crystal, symmetry, system, method, result
NbCr3C4, Fmm2, -, r2SCAN, DOS within ~0.2 eV of EF 0.411 states/eV per atom
tetragonal MnPt7, I4/mmm, [110] axis strained uniaxially by +1.5%, AM05, DOS within ~0.2 eV of EF 1.153 states/eV per atom; DOS spin polarization near EF 23.13 %; largest on-site spin moment 3.565 Bohr magnetons
hexagonal Co2Au2InSb, P-6m2, -, AM05, DOS within ~0.2 eV of EF 0.829 states/eV per atom; DOS spin polarization near EF -35.40 %; largest on-site spin moment 0.493 Bohr magnetons
tetragonal In3PBi2, P4/mmm, -, r2SCAN, DOS within ~0.2 eV of EF 0.492 states/eV per atom
trigonal ordered PtS1.5Te0.5, P3m1, -, vdW-DF3-opt2, DOS within ~0.2 eV of EF 0.284 states/eV per atom
cubic AsTe, Fm-3m, [001] axis strained uniaxially by -0.5%, OFR2, "DOS within ~0.2 eV of EF 0.497 states/eV per atom; mean magnitude of the group velocity on the Fermi surface 15.31 10⁵ m/s; ΔE vs. the undeformed cell 0.272 meV atom⁻¹; σ (uniaxial, tension positive) -0.719 GPa"
hexagonal Zr4AuC2As, P-6m2, keeping the Ti4AuC2As lattice, vdW-DF2, DOS within ~0.2 eV of EF 0.481 states/eV per atom
cubic NbVBr6, Fm-3m, at p = 1 GPa, r2SCAN, DOS within ~0.2 eV of EF 0.526 states/eV per atom; DOS spin polarization near EF -97.93 %; largest on-site spin moment 2.552 Bohr magnetons
tetragonal AgCu, P4/mmm, [100] axis strained uniaxially by +2%, r2SCAN, "DOS within ~0.2 eV of EF 0.273 states/eV per atom; mean magnitude of the group velocity on the Fermi surface 12.50 10⁵ m/s; ΔE vs. the undeformed cell 1.683 meV atom⁻¹; σ (uniaxial, tension positive) 1.732 GPa"
tetragonal VAu, P4/mmm, [001] axis strained uniaxially by +1.5%, PBEsol+SOC, DOS within ~0.2 eV of EF 1.234 states/eV per atom; mean magnitude of the group velocity on the Fermi surface 3.348 10⁵ m/s
monoclinic GaAl3N2As2, Cm, (010) plane strained biaxially by -1%, AM05, DOS within ~0.2 eV of EF 0.034 states/eV per atom
orthorhombic Ti2Pd3NiGe3, Amm2, (001) plane strained biaxially by +1.5%, rev-vdW-DF2, DOS within ~0.2 eV of EF 0.991 states/eV per atom